First-principles data

- (0001) surface of ruthenium with every fcc hollow occupied by one hydrogen atom, surface Ru atom (bonded to 2 H and 9 Ru; level with the adsorbate-free surface's top heavy atom; one of 2 alike) beside reacted hexafluorobutadiene (turned into C4HF6 (with H from the slab, on Ru)), adsorption density 0.99 nm⁻²: r2SCAN ΔSCF on r2SCAN+rVV10 geometries (remark: its lab check passed, but had no case like this; other products may be lower) core-level Ru 3d5/2 binding energy (from the Fermi level, calibrated to one measured line) 279.71 eV, core-level Ru 3d5/2 binding-energy shift (relative to the substrate's own line) -0.28 eV, initial-state part of the Ru 3d5/2 shift (relative to the substrate's own line) -0.22 eV, final-state (screening) part of the Ru 3d5/2 shift (relative to the substrate's own line) -0.06 eV